According to transition-state theory on r2SCAN+rVV10 (no better than guessing on published processes), the initial uptake of Mo(CO)6 with no inhibitor on (2×1) O adlayer at half-monolayer coverage in the threefold hollows of W(110), against amorphous SiO2 with an OH density of 4.1 nm⁻² (precursor partial pressure 10 Pa) (remark: this method missed its lab check on sticking probabilities; first steps on ideal surfaces, not a film's selectivity; one patch of a glass that a learned potential made; the limits are for a further step that takes 1 s or no time; the slab has a lower form; this approach missed its lab check on selectivity) has a lower limit of log10 of the uptake rate on O-covered W over that on SiO2 at 150 °C of 6.9, a lower limit of log10 of the uptake rate on O-covered W over that on SiO2 at 250 °C of 2.9, a lower limit of log10 of the uptake rate on O-covered W over that on SiO2 at 350 °C of 0.1, an upper limit of the log₁₀ uptake-rate ratio, O-covered W to SiO2, at 150 °C of 9.9, an upper limit of the log₁₀ uptake-rate ratio, O-covered W to SiO2, at 250 °C of 8.8 and an upper limit of the log₁₀ uptake-rate ratio, O-covered W to SiO2, at 350 °C of 7.8.